Calculated properties

crystal	theory	result
Mo³⁺-doped Cs2NaInCl6 at 5 GPa	our DFT code and PySCF (periodic CASCI)	²E energy 1.144 eV; ⁴T_2 absorption–emission Stokes shift 0.520 eV; luminescence photon energy ħω_em 1.144 eV
Rb2NaGaF6:Cr³⁺ at 7 GPa	our DFT code and PySCF (periodic CASCI)	²E energy 1.945 eV; position of the ⁴T_2g absorption band 1.966 eV; ⁴T_2 absorption–emission Stokes shift 0.367 eV; luminescence photon energy ħω_em 1.598 eV